Simulation summary

| compound | symmetry | system | functional | remark | result | measured |
|---|---|---|---|---|---|---|
| In<sub>2</sub>GaAl<sub>2</sub>As<sub>5</sub> (indium gallium aluminum arsenide) | Cm, #8 | - | PW91 | doubtful: it includes the strain energy of another functional's geometry | energy of formation -0.4 eV/atom | - |
| ZrTiO<sub>4</sub> (zirconium titanium oxide) | C2/m, #12 | - | GGA-PBEsol | - | shortest distance between two atoms 1.924 Å | - |
| Ti3Pb | - | (0001) film, about 10 Å thick, with In for the outermost Pb | GGA-PBEsol | - | mean distance to the nearest neighbour 2.785 Å; height between the outermost atoms 7.480 Å; distance from a replaced site to the nearest atom of the rest of the film 2.967 Å | - |
| CuHf<sub>2</sub>Sb<sub>3</sub> (copper hafnium antimonide) | P-4m2, #115 | Zn<sub>Cu</sub>, 1-in-4 replacement | GGA-PBE | - | substitution energy -0.2 eV | - |
| PdNiGe<sub>2</sub> (palladium nickel germanide) | Pmc2<sub>1</sub>, #26 | (010) surface plane, 12.0 Å slab | GGA-PBE | - | work function 4.3 eV | - |
| tetradymite-type Bi2Te2Se | R-3m | sheet, 1 layer | r²SCAN | - | ionization energy 5.6 eV | - |
| PdNi | P-6m2 | (11-20) surface, 8.0 Å film | MACE-MPA-0 (machine-learned potential) | - | surface energy 1.6 J/m2 | - |
| CuSnO2 | P4mm | sheet, 1 layer | PBE+D3(BJ) | - | mean distance to the nearest neighbour 2.023 Å; height between the outermost atoms 1.567 Å; lattice constant a 3.821 Å | - |
| Cu<sub>2</sub>SO<sub>4</sub> | Fddd, #70 | 2D slab, 3 monolayers | PBEsol+D3(BJ) | - | ionization energy 5.2 eV | - |
| AlSb (aluminum antimonide) | Cmc2<sub>1</sub>, #36 | ε<sub>biaxial</sub> = -1%, strain plane (10-10) | GGA-PBE | - | lattice constant a 4.350 Å; lattice constant b 7.659 Å; lattice constant c 7.161 Å | - |
| GaAlN<sub>2</sub> (gallium aluminum nitride) | Pmn2<sub>1</sub>, #31 | (100) surface plane, 7.9 Å slab | HSE06@PBE | - | theoretical band gap 3.3 eV | - |
| zinc-blende AlAs | F-43m | (110) surface, 6.0 Å film | PBE+D3(BJ) | - | electron affinity 5.1 eV | AlAs (F-43m): electron affinity = 3.5 eV (300 K) |
| TiVO<sub>4</sub> (titanium vanadium oxide) | P-42<sub>1</sub>m, #113 | (100) surface plane, 6.9 Å slab | PBE+U | - | net moment 0.2 μB/atom | - |
| HfTaSe<sub>3</sub>Te | Pm, #6 | Te<sub>Se</sub><sup>×</sup> (site 4 of 6), 24-atom supercell | r2SCAN+D3(BJ) | - | mean outward shift of the defect site's first shell of neighbours 0.056 Å; largest shift of a host atom 0.071 Å | - |
| HfZrN<sub>2</sub> (hafnium zirconium nitride) | P-6m2, #187 | - | GGA-PBEsol | - | density of states within about 0.2 eV of the Fermi level 0.259 states/eV per atom | - |
| NbWO<sub>4</sub> (niobium tungsten oxide) | P2<sub>1</sub>/c, #14 | - | GGA-PBE | - | energy of formation -1.9 eV/atom | - |